First-principles data

Within PET-OMat-S (machine-learned potential), monoclinic Zr2GaSi3 (C2/m) is found to have a B0 of 114 GPa. trigonal Zr4Nb2C3N3 (P-3m1) (+2.4% uniaxial strain along [11-20]) was studied in PET-OMat-S (machine-learned potential), where its energy relative to the unstrained structure equals 7.620 meV/atom and its applied uniaxial stress (σ > 0 for tension) equals 8.309 GPa. Within PBE, tetragonal MgZn3O4 (I-42m) (-1.5% biaxial strain in the (001) plane) (remark: doubtful) is found to have a static k value of 8.9. orthorhombic W2MoSi6 (C222) (+1% biaxial strain in the (001) plane) was studied in PBE, where its lattice parameter a equals 4.663 Å, its cell parameter along the b axis equals 8.085 Å, its c lattice constant equals 6.594 Å, its volumetric mass density equals 8.446 g/cc, its average nearest-neighbor distance ⟨dNN⟩ equals 2.569 Å and its minimum distance from Si to its nearest neighbors equals 2.562 Å.